Simulation summary

Crystal & Method & Remark & Energy relative to the P63mc structure [meV/atom] \\
\hline
rock-salt molybdenum mononitride & r2SCAN & doubtful: it includes the strain energy of another functional's geometry & 425.2 \\